Simulation summary

shorted metal/ferroelectric/metal capacitor with P4mm BaTiO3 (001) on SrO-ended SrRuO3(001) (bottom) and under SrO-ended SrVO3(001) (top), 17 cation planes thick, ending in TiO2, cubic perovskite SrRuO3 and cubic perovskite SrVO3 strained to fit the film, abrupt single-domain model by r²SCAN+rVV10 (remark: not checked against measurements) → lower principal strain of the bottom electrode to fit the film (positive if tensile) 1.2 %, higher principal strain of the bottom electrode to fit the film (positive if tensile) 1.2 %, lower principal strain of the top electrode to fit the film (positive if tensile) 3.8 %, higher principal strain of the top electrode to fit the film (positive if tensile) 3.8 %